According to HSE06, scheelite LuNbO4 (I41/a) (-0.5% biaxial strain in the (001) plane) has a calculated min. direct gap of 5.466 eV.